Calculated properties

Crystal & Space group & System & Theory & Result \\
\hline
LuNaPoTe & R-3m & - & hybrid DFT (HSE06) & calculated band gap 1.6 eV \\
AcK2LuSe4 & P2/m & - & DFT-PBEsol & speed of sound (shear waves, polycrystal) 2.004 km/s; elastic Debye temperature θ_D 212.3 K \\
Ag5Sr & P6/mmm & in the unit cell of SrMg5 & DFT (r2SCAN) & mean density of states in a window of roughly ±0.2 eV centred on E_F 0.392 states/eV per atom \\
AgCsS & P4/nmm & - & revTPSS & electron band mass 0.24 mₑ \\